Simulation summary

Hf3ZrC2N2 [C2/m], (010) surface, 8.1 Å film
functional: r²SCAN
nearest-neighbor distance averaged over all atoms: 2.190 Å
height difference between the highest and lowest nuclei in the film: 6.482 Å
closest atom–atom distance: 2.116 Å

ordered PtSe1.5Te0.5 [Pm], two-dimensional structure, thickness 1 layer
functional: r2SCAN+D3(BJ)
nearest-neighbor distance averaged over all atoms: 2.533 Å
height difference Δz between the highest and lowest atoms: 2.965 Å
a-axis lattice constant: 3.756 Å
unit-cell parameter b: 13.00 Å

Hf3TiS2Se6 [C2/m], sheet, 2 layers
functional: HSE06+D3
nearest-neighbor distance averaged over all atoms: 2.566 Å
height difference Δz between the highest and lowest atoms: 9.549 Å
average layer spacing d_avg: 6.303 Å

(100)-oriented SrCu2Si2 surface [I4/mmm], film thickness 4.1 Å
functional: r²SCAN
nearest-neighbor distance averaged over all atoms: 2.471 Å
height difference between the highest and lowest nuclei in the film: 2.481 Å
closest atom–atom distance: 2.341 Å

Pd2In [Pnma], (100) surface, 8.4 Å film
functional: r²SCAN
nearest-neighbor distance averaged over all atoms: 2.700 Å
height difference between the highest and lowest nuclei in the film: 7.221 Å
closest atom–atom distance: 2.646 Å

(10-10)-oriented Co2Pd surface [P-62m], film thickness 15.5 Å
functional: GGA-PBEsol
nearest-neighbor distance averaged over all atoms: 2.460 Å
height difference between the highest and lowest nuclei in the film: 14.49 Å
closest atom–atom distance: 2.293 Å

Na2SrCoO4 [I-4], (100) surface, 14.2 Å film
functional: r²SCAN
nearest-neighbor distance averaged over all atoms: 1.989 Å
height difference between the highest and lowest nuclei in the film: 13.26 Å
closest atom–atom distance: 1.703 Å

(010)-oriented ordered Mg0.25Cd0.75Te surface [Cm], film thickness 11.5 Å
functional: HSE
nearest-neighbor distance averaged over all atoms: 2.782 Å
height difference between the highest and lowest nuclei in the film: 9.642 Å
closest atom–atom distance: 2.723 Å

La2Ni2Ag [P4/mbm], (101) surface, 6.8 Å film
functional: r²SCAN
nearest-neighbor distance averaged over all atoms: 2.548 Å
height difference between the highest and lowest nuclei in the film: 6.040 Å
closest atom–atom distance: 2.353 Å

(10-10)-oriented Zr6CuTe2 surface [P-62m], film thickness 6.6 Å
functional: r²SCAN
nearest-neighbor distance averaged over all atoms: 2.796 Å
height difference between the highest and lowest nuclei in the film: 4.610 Å
closest atom–atom distance: 2.608 Å

(001)-oriented MgY2F8 surface [C2/m], film thickness 4.3 Å
functional: HSE
nearest-neighbor distance averaged over all atoms: 2.047 Å
height difference between the highest and lowest nuclei in the film: 3.099 Å
closest atom–atom distance: 1.961 Å

Ti2NiAl3, (10-10)-cut slab, ~9 Å thick, indexed on the ordered crystal's axes, outermost Al replaced by Si
functional: GGA-PBEsol
nearest-neighbor distance averaged over all atoms: 2.544 Å
height difference Δz between the highest and lowest atoms: 7.357 Å
distance from a substituent to the closest unsubstituted atom of the slab: 2.373 Å

Gd2O2Te [I4/mmm], (101) surface, 11.2 Å film
functional: GGA-PBEsol
nearest-neighbor distance averaged over all atoms: 2.397 Å
height difference between the highest and lowest nuclei in the film: 9.534 Å
closest atom–atom distance: 2.115 Å

(110)-oriented LaScGa2 surface [Fm-3m], film thickness 5.0 Å
functional: r²SCAN
nearest-neighbor distance averaged over all atoms: 2.896 Å
height difference between the highest and lowest nuclei in the film: 3.706 Å
closest atom–atom distance: 2.626 Å

CuTeSeCl [P21/c], sheet, 2 layers
functional: HSE06+D3
nearest-neighbor distance averaged over all atoms: 2.396 Å
height difference Δz between the highest and lowest atoms: 8.238 Å
average layer spacing d_avg: 5.358 Å

(100)-oriented Ta5Co surface [C2/m], film thickness 14.4 Å
functional: GGA-PBEsol
nearest-neighbor distance averaged over all atoms: 2.672 Å
height difference between the highest and lowest nuclei in the film: 12.50 Å
closest atom–atom distance: 2.563 Å

W2C, (11-20) film, about 10 Å thick, with V for the outermost W
functional: GGA-PBEsol
nearest-neighbor distance averaged over all atoms: 2.058 Å
height difference Δz between the highest and lowest atoms: 8.793 Å
distance from a substituent to the closest unsubstituted atom of the slab: 1.982 Å

(110)-oriented lutetium digermanate surface [C2/m], film thickness 10.7 Å
functional: HSE
nearest-neighbor distance averaged over all atoms: 1.821 Å
height difference between the highest and lowest nuclei in the film: 9.840 Å
closest atom–atom distance: 1.726 Å

(110)-oriented MoFe4 surface [I4/m], film thickness 13.5 Å
functional: r²SCAN
remark: doubtful
nearest-neighbor distance averaged over all atoms: 2.486 Å
height difference between the highest and lowest nuclei in the film: 12.86 Å
closest atom–atom distance: 2.459 Å

(110)-oriented IrNi3CuAl5 surface [P4mm], film thickness 6.2 Å
functional: r²SCAN
nearest-neighbor distance averaged over all atoms: 2.469 Å
height difference between the highest and lowest nuclei in the film: 4.533 Å
closest atom–atom distance: 2.366 Å

(11-20)-oriented ScHfN2 surface [R-3m], film thickness 7.9 Å
functional: r²SCAN
nearest-neighbor distance averaged over all atoms: 2.150 Å
height difference between the highest and lowest nuclei in the film: 6.184 Å
closest atom–atom distance: 2.111 Å

(100)-oriented B11 TiAu surface [P4/nmm], film thickness 5.0 Å
functional: r²SCAN
nearest-neighbor distance averaged over all atoms: 2.690 Å
height difference between the highest and lowest nuclei in the film: 3.371 Å
closest atom–atom distance: 2.666 Å

CdZnS2 [Cm], (010) surface, 7.9 Å film
functional: HSE
nearest-neighbor distance averaged over all atoms: 2.346 Å
height difference between the highest and lowest nuclei in the film: 6.445 Å
closest atom–atom distance: 2.266 Å

ordered Hf0.5Zr0.5S1.25Te0.75 [Pm], two-dimensional structure, 3 layers thick
functional: r2SCAN+D3(BJ)
nearest-neighbor distance averaged over all atoms: 2.630 Å
height difference Δz between the highest and lowest atoms: 16.86 Å
average layer spacing d_avg: 6.471 Å

(110)-oriented monoclinic aluminum orthoniobate surface, film thickness 10.7 Å
functional: HSE
nearest-neighbor distance averaged over all atoms: 1.834 Å
height difference between the highest and lowest nuclei in the film: 9.732 Å
closest atom–atom distance: 1.781 Å

Ti2TaC2N [P-3m1], (10-10) surface, 10.6 Å film
functional: r²SCAN
nearest-neighbor distance averaged over all atoms: 2.064 Å
height difference between the highest and lowest nuclei in the film: 9.543 Å
closest atom–atom distance: 1.973 Å

(010)-oriented In2AlNP2 surface [Imm2], film thickness 3.9 Å
functional: r²SCAN
nearest-neighbor distance averaged over all atoms: 2.211 Å
height difference between the highest and lowest nuclei in the film: 4.200 Å
closest atom–atom distance: 1.986 Å

(110)-oriented YbPtSb surface [F-43m], film thickness 4.6 Å
functional: r²SCAN
nearest-neighbor distance averaged over all atoms: 2.673 Å
height difference between the highest and lowest nuclei in the film: 2.647 Å
closest atom–atom distance: 2.659 Å

(001)-oriented HfCoSi surface [Pnma], film thickness 10.5 Å
functional: r²SCAN
nearest-neighbor distance averaged over all atoms: 2.412 Å
height difference between the highest and lowest nuclei in the film: 9.300 Å
closest atom–atom distance: 2.244 Å

(010)-oriented Ba3LaO4 surface [Pmn2_1], film thickness 7.6 Å
functional: r²SCAN
nearest-neighbor distance averaged over all atoms: 2.413 Å
height difference between the highest and lowest nuclei in the film: 5.329 Å
closest atom–atom distance: 2.257 Å

(100)-oriented ordered In0.6Al0.4As0.2Sb0.8 surface [I-4m2], film thickness 4.5 Å
functional: HSE
nearest-neighbor distance averaged over all atoms: 2.651 Å
height difference between the highest and lowest nuclei in the film: 3.157 Å
closest atom–atom distance: 2.378 Å

(10-10)-oriented VAu3 surface [P6_3/mmc], film thickness 9.9 Å
functional: GGA-PBEsol
remark: not the ground state
nearest-neighbor distance averaged over all atoms: 2.781 Å
height difference between the highest and lowest nuclei in the film: 8.050 Å
closest atom–atom distance: 2.758 Å